Calculations on Cs2BiSbSe4 (P21) with r2SCAN+rVV10 yield an energy of formation of -0.86 eV per atom.
With r2SCAN0, we obtain for magnesium hafnium fluoride (MgHfF6) (P312) a calculated least direct gap of 11.48 eV, a density of 5.08 g/cm³ and an energy above competing phases of 24 meV/atom.